Calculated properties

Task: estimate the HSE06 (on a learned potential's structures, which DFT didn't relax again where its forces were small, with any size correction from that potential's own relaxations, and in HSE06's lattice) result for Ag1 As1 S1 in Pnma, #62 (ion: Ag, by: vacancy, directions: 3).
Answer: activation energy for silver migration in all three dimensions by the vacancy mechanism, calculated with HSE06 0.834 eV